| formula | space group | functional | maximum local spin moment [μ_B] |
|---|---|---|---|
| orthorhombic BaPbRu$_2$O$_6$ | Imm2 | hybrid DFT (HSE06) | 1.084 |